compound  space group  case  theory  remark  result
α-Al₂O₃  R-3c  substitutional Zr impurity at the Al site paired with a substitutional F impurity at the O site, charge +1, spin 1/2, about C1 symmetry, nucleus: Al with 6 O at 1.83 to 1.98 Å, 3.56 Å from the atom with the most spin  r²SCAN on HSE06 geometries  -  ²⁷Al quadrupolar coupling constant -3.02 MHz; local spin population from Voronoi analysis 0.003 electrons
wurtzite AlN  P63mc  Ca on Al's site next to a vacancy of N, charge -1, spin 1/2, about C1 symmetry, nucleus: Al with 3 N at 1.88 to 1.94 Å, 3.17 Å from the atom with the most spin  HSE06  the sign means little, as η is near 1  ²⁷Al quadrupolar coupling constant 4.23 MHz; asymmetry parameter of the electric-field-gradient (EFG) tensor 0.98